dipotassium hexabromoosmate (K2OsBr6) (space group #12), (001) slab, 5.9 Å film by HSE12 -> ionization potential 6.45 eV
TiCuGeSi (space group #129) by r2SCAN -> density of states within about 0.4 eV of the Fermi level 0.437 states/eV per atom
Ti4SnN2O(11-20) (space group #187), 4.6 Å film by HSE06 (remark: doubtful: it includes the strain energy of another functional's geometry) -> surface energy 1.82 J/m²
Zr4C3Si (space group #194), H(i)× defect, 64-atom cell by r²SCAN-L (remark: doubtful) -> density of states within about 0.4 eV of the Fermi level 0.220 states/eV per atom
CuI2O6 (space group #4), Au(Cu) defect, 1 in 4 by HSE06 -> calculated gap between filled and empty levels 2.085 eV, net spin moment of the cell 2 μB, largest spin moment on one atom 0.768 μB
LuVO4 (space group P2/c), (001) surface, 5.1 Å film by r²SCAN-L -> ionization potential 7.43 eV
Mg2SeI2 (space group #166) by optB88-vdW -> mean electron effective mass 0.44 electron masses
PrAgPb (space group #186) by r2SCAN (remark: not the ground state) -> net magnetic moment 0.73 μB per atom
WP2 (space group C2/m), Sc substituting for W, 16.7% Sc by r2SCAN -> lattice constant a 8.637 Å, lattice constant b 3.238 Å, lattice constant c 7.468 Å, mean distance from the doped site to its 11 nearest neighbours 2.765 Å, change in volume per atom 3.300 %
SrHg3(0001) (space group #194), 10.2 Å film by r2SCAN -> surface energy 0.51 J/m²
MnC2O6 (space group #148) by HISS (remark: doubtful) -> hole mass (harmonic mean over directions) 2.141 m_e
K2RuO2F4 (space group #12), V(K)× defect, 36-atom cell by PBEsol (remark: doubtful) -> calculated widest gap near the Fermi level 1.258 eV